With DFT (r2SCAN), we obtain for ScY3 [P6_3/mmc] a volume of 31.4 Å³ per atom.
Calculations on Pt5Si2 [C2/c] with DFT (r2SCAN) yield a shear modulus of 33 GPa and a Young's modulus of 94 GPa.